Formula; Case; Method; Remark; Result
RhCl(CO)* → Rh(CO)* + Cl* on Al/Rh-terminated RhAl(110); -; harmonic transition-state theory on rev-vdW-DF2; this method missed its lab check on barriers; "log10(k1/s⁻¹), forward step, T = 200 °C 6.7; log10(k1/s⁻¹), forward step, T = 300 °C 7.7; log10(k1/s⁻¹), forward step, T = 400 °C 8.5; log10 kb (s⁻¹ per site, unit coverages) at 300 °C 10.1"
the reaction O2* → 2 O* on Ru(0001) precovered with 1.9 (EtCp) per nm²; 1.59 nm² cell; harmonic transition-state theory on r²SCAN+rVV10//rev-vdW-DF2; "the same calculation in rev-vdW-DF2 missed its lab check on clean surfaces' barriers; an adsorbed state may be short-lived; no saddle, as the path falls straight to the products"; "log10(k1/s⁻¹), forward step, T = 200 °C 13.0; log10(k1/s⁻¹), forward step, T = 300 °C 13.1; log10(k1/s⁻¹), forward step, T = 400 °C 13.1"
the reaction MoONCl3* → MoOCl3* + N* on Mo/N-terminated β-Mo2N(001); -; harmonic transition-state theory on r²SCAN+rVV10//rev-vdW-DF2; "the same calculation in rev-vdW-DF2 missed its lab check on barriers; the saddle has no imaginary mode on a rigid slab; the program warned about an electronic state"; "log10(k1/s⁻¹), forward step, T = 200 °C -5.3; log10(k1/s⁻¹), forward step, T = 300 °C -2.2; log10(k1/s⁻¹), forward step, T = 400 °C 0.0; log10 kb (s⁻¹ per site, unit coverages) at 300 °C -14.7"
OSiO* → SiO* + O* on Rh(211); -; harmonic transition-state theory on RPBE//rev-vdW-DF2; -; "log10(k1/s⁻¹), forward step, T = 200 °C -2.2; log10(k1/s⁻¹), forward step, T = 300 °C 0.5; log10(k1/s⁻¹), forward step, T = 400 °C 2.4; log10 kb (s⁻¹ per site, unit coverages) at 300 °C 1.7"